Calculations on trigonal BaSi2 in P-3m1 with DFT (LDA) (remark: doubtful: it includes the strain energy of another functional's geometry) yield an enthalpy of formation of -0.43 eV atom⁻¹. Experiment gives BaSi2 (Pnma) a formation enthalpy of -36.6 kcal/mol, or -0.529 eV/atom (298 K).
With PET-OMat-S (machine-learned potential), we obtain for MgZnC in P4/nmm (3 + 3 superlattice) an enthalpy of formation of 0.45 eV atom⁻¹.